Calculated properties

hybrid DFT (HSE06) predicts that C on B's site next to a vacancy of B in h-BN (space group P63/mmc) (at the measured lattice, charge -1, spin 1/2, about Cs symmetry, nucleus: B with 3 N at 1.40 to 1.49 Å, 3.75 Å from the atom with the most spin) has a C_Q(¹¹B) of 3.43 MHz, an EFG asymmetry (V_xx − V_yy)/V_zz of 0.43, a site spin magnetisation (Voronoi-cell integration) of 0.012 electrons, a s-orbital spin population in the atom's PAW sphere of 0.002 electrons and a site-projected net spin of p character (PAW sphere) of 0.003 electrons.